{"formula": "orthorhombic NiPtGe2", "sg": "Pmc21, #26", "case": "+1.2% biaxial strain in the (001) plane", "xc": "PBEsol", "electronic density of states near the Fermi level (within about 0.2 eV) [states/eV per atom]": 0.294, "direction-averaged in-plane stress σip (positive for tension) [GPa]": 2.132}
{"formula": "tetragonal SnSF2", "sg": "P4/mmm, #123", "xc": "PBEsol", "electronic density of states near the Fermi level (within about 0.2 eV) [states/eV per atom]": 0.862, "avg. Fermi velocity vF [10⁵ m/s]": 1.703, "Voigt–Reuss–Hill shear modulus [GPa]": 32.68, "aggregate Young's modulus Y (VRH) [GPa]": 82.98, "elastic tensor component C11 [GPa]": 178.4, "elastic tensor component C12 [GPa]": 7.15}
{"formula": "trigonal AlCo2Si2", "sg": "P-3m1, #164", "case": "+3.38% shear strain between [11-20] and [0001]", "xc": "PBE", "electronic density of states near the Fermi level (within about 0.2 eV) [states/eV per atom]": 0.305, "strain energy Es [meV per atom]": 3.219, "shear stress [GPa]": 2.540}
{"formula": "hexagonal Ir3ZrB2", "sg": "P6/mmm, #191", "xc": "PBE", "electronic density of states near the Fermi level (within about 0.2 eV) [states/eV per atom]": 0.381}